Q: What does PBEsol give for ZrO2:(Gd,Ta) in the polar Pca2₁ phase, on 3.12% and 3.12% of cation sites respectively (stress-free, one quasi-random Zr30GdTaO64 cell, single domain, axis 1 the long one and 3 along the polarization as counted from fluorite) (remark: not checked against measurements)?
A: The piezoelectric stress coefficient e33 is -1.61 C m⁻², the piezoelectric stress coefficient e31 is -1.68 C m⁻², the piezoelectric stress coefficient e32 is -1.80 C m⁻², the piezoelectric stress coefficient e15 is -0.26 C m⁻² and the piezoelectric stress coefficient e24 is 0.80 C m⁻².

Q: What does r2SCAN+rVV10 give for polar orthorhombic HfO2 (space group 29) with cation-site Pr at 6.25% and compensating O vacancies on 1.56% of the O sublattice (stress-free, one quasi-random Hf30Pr2O63 cell, single domain, axis 1 the long one and 3 along the polarization as counted from fluorite) (remark: not checked against measurements)?
A: The piezoelectric stress coefficient e33 is -1.50 C m⁻², the piezoelectric stress coefficient e31 is -1.57 C m⁻², the piezoelectric stress coefficient e32 is -1.53 C m⁻², the piezoelectric stress coefficient e15 is -0.27 C m⁻² and the piezoelectric stress coefficient e24 is 0.59 C m⁻².

Task: estimate the r2SCAN+rVV10 result for hexagonal wurtzite GaN with 2.08% anion-site As doping (stress-free, Ga48N47As cell, single domain) (remark: not checked against measurements).
Answer: piezoelectric stress coefficient e33 0.75 C m⁻², piezoelectric stress coefficient e31 -0.41 C m⁻², piezoelectric stress coefficient e15 -0.29 C m⁻² and e31,f piezoelectric coefficient of a substrate-clamped film -0.60 C m⁻²

Q: What does LDA give for polar orthorhombic (Pca21) HfO2 with Si on 6.25% of the cation sites and uncompensated vacancies on 1.56% of the O sites (stress-free, one quasi-random Hf30Si2O63 cell, single domain, axis 1 the long one and 3 along the polarization as counted from fluorite) (remark: not checked against measurements)?
A: The piezoelectric stress coefficient e33 is -1.71 C m⁻², the piezoelectric stress coefficient e31 is -1.45 C m⁻², the piezoelectric stress coefficient e32 is -1.25 C m⁻², the piezoelectric stress coefficient e15 is -0.27 C m⁻² and the piezoelectric stress coefficient e24 is 0.90 C m⁻².

Q: What does r2SCAN give for polar orthorhombic ZrO2 (space group 29) with cation-site Ga at 12.5% and compensating O vacancies on 3.12% of the O sublattice ((111) film at +2% biaxial strain, one quasi-random Zr28Ga4O62 cell, single domain, axis 1 the long one and 3 along the polarization as counted from fluorite) (remark: not checked against measurements; the polar phase is strongly distorted)?
A: The piezoelectric stress coefficient e33 is -0.94 C m⁻², the piezoelectric stress coefficient e31 is -1.41 C m⁻², the piezoelectric stress coefficient e32 is -1.03 C m⁻², the piezoelectric stress coefficient e15 is -0.15 C m⁻² and the piezoelectric stress coefficient e24 is 0.82 C m⁻².

Q: What does PBEsol give for Sc-doped wurtzite AlN with Sc on 8.33% of cation sites ((0001) film at +1% biaxial strain, one quasi-random Al44Sc4N48 cell, single domain) (remark: not checked against measurements)?
A: The piezoelectric stress coefficient e33 is 2.08 C m⁻², the piezoelectric stress coefficient e31 is -0.63 C m⁻², the piezoelectric stress coefficient e15 is -0.25 C m⁻² and the e31,f piezoelectric coefficient of a substrate-clamped film is -1.50 C m⁻².

Q: What does r2SCAN give for wurtzite Al0.75Sc0.25N with Mg on 8.33% of the cation sites and Hf on 8.33% of the cation sites (stress-free, one quasi-random Al28Sc12Hf4Mg4N48 cell, single domain) (remark: not checked against measurements)?
A: The piezoelectric stress coefficient e33 is 2.61 C m⁻², the piezoelectric stress coefficient e31 is -0.72 C m⁻², the piezoelectric stress coefficient e15 is -0.24 C m⁻² and the e31,f piezoelectric coefficient of a substrate-clamped film is -2.47 C m⁻².

Q: What does r2SCAN+rVV10 give for HfO2:(Ga,Ta) in the polar Pca2₁ phase, on 12.5% and 12.5% of cation sites respectively (stress-free, one quasi-random Hf24Ga4Ta4O64 cell, single domain, axis 1 the long one and 3 along the polarization as counted from fluorite) (remark: not checked against measurements; functionals disagree widely)?
A: The piezoelectric stress coefficient e33 is -1.84 C m⁻².

Task: estimate the r2SCAN result for wurtzite Al0.75Sc0.25N with 12.5% Zn on the cation sublattice compensated by V_N on 4.17% of N sites (stress-free, one quasi-random Al30Sc12Zn6N46 cell, single domain) (remark: not checked against measurements).
Answer: piezoelectric stress coefficient e33 2.20 C m⁻², piezoelectric stress coefficient e31 -0.55 C m⁻², piezoelectric stress coefficient e15 -0.23 C m⁻² and e31,f piezoelectric coefficient of a substrate-clamped film -1.73 C m⁻²

Q: What does r2SCAN+rVV10 give for Hf0.5Zr0.5O2:(In,Ta) in the polar Pca2₁ phase, on 12.5% and 12.5% of cation sites respectively (stress-free, one quasi-random Hf12Zr12In4Ta4O64 cell, single domain, axis 1 the long one and 3 along the polarization as counted from fluorite) (remark: not checked against measurements)?
A: The piezoelectric stress coefficient e33 is -1.69 C m⁻², the piezoelectric stress coefficient e31 is -2.32 C m⁻², the piezoelectric stress coefficient e32 is -1.70 C m⁻², the piezoelectric stress coefficient e15 is -0.34 C m⁻² and the piezoelectric stress coefficient e24 is 0.63 C m⁻².

Task: estimate the PBEsol result for Sr and Sn co-doped wurtzite AlN (12.5% and 12.5% of cation sites, respectively) (stress-free, one quasi-random Al36Sr6Sn6N48 cell, single domain) (remark: not checked against measurements).
Answer: piezoelectric stress coefficient e33 1.18 C m⁻², piezoelectric stress coefficient e31 -0.54 C m⁻², piezoelectric stress coefficient e15 -0.39 C m⁻² and e31,f piezoelectric coefficient of a substrate-clamped film -0.97 C m⁻²

Task: estimate the r2SCAN result for wurtzite AlN with Mg on 12.5% of the cation sites and Ti on 12.5% of the cation sites (stress-free, one quasi-random Al36Mg6Ti6N48 cell, single domain) (remark: not checked against measurements).
Answer: piezoelectric stress coefficient e33 1.88 C m⁻², piezoelectric stress coefficient e31 -0.59 C m⁻², piezoelectric stress coefficient e15 -0.22 C m⁻² and e31,f piezoelectric coefficient of a substrate-clamped film -1.38 C m⁻²

Q: What does r2SCAN+rVV10 give for w-ZnO containing uncompensated V_O at 4.17% of the O sites (stress-free, Zn48O46 cell, single domain) (remark: not checked against measurements)?
A: The piezoelectric stress coefficient e33 is 1.27 C m⁻², the piezoelectric stress coefficient e31 is -0.58 C m⁻², the piezoelectric stress coefficient e15 is -0.45 C m⁻² and the e31,f piezoelectric coefficient of a substrate-clamped film is -1.22 C m⁻².

Task: estimate the r2SCAN+rVV10 result for polar orthorhombic (Pca21) Hf0.5Zr0.5O2 ((001) film at +2% biaxial strain, one quasi-random Hf16Zr16O64 cell, single domain, axis 1 the long one and 3 along the polarization as counted from fluorite) (remark: not checked against measurements).
Answer: piezoelectric stress coefficient e33 -2.15 C m⁻², piezoelectric stress coefficient e31 -2.91 C m⁻², piezoelectric stress coefficient e32 -1.97 C m⁻², piezoelectric stress coefficient e15 -0.55 C m⁻² and piezoelectric stress coefficient e24 0.51 C m⁻²

Task: estimate the PBEsol result for silicon-doped wurtzite Al0.75Sc0.25N (12.5% of the cation sites) with 4.17% compensating cation vacancies (stress-free, one quasi-random Al28Sc12Si6N48 cell, single domain) (remark: not checked against measurements).
Answer: piezoelectric stress coefficient e33 2.40 C m⁻², piezoelectric stress coefficient e31 -0.55 C m⁻², piezoelectric stress coefficient e15 -0.25 C m⁻² and e31,f piezoelectric coefficient of a substrate-clamped film -1.76 C m⁻²

Q: What does r2SCAN give for Sc-doped wurtzite GaN with Sc on 29.2% of cation sites (stress-free, one quasi-random Ga34Sc14N48 cell, single domain) (remark: not checked against measurements)?
A: The piezoelectric stress coefficient e33 is 1.48 C m⁻², the piezoelectric stress coefficient e31 is -0.50 C m⁻², the piezoelectric stress coefficient e15 is -0.25 C m⁻² and the e31,f piezoelectric coefficient of a substrate-clamped film is -1.18 C m⁻².